Simulation summary

Task: estimate the r2SCAN+rVV10 result for Bi3Sb2Te2 (C2/m).
Answer: bulk modulus 33 GPa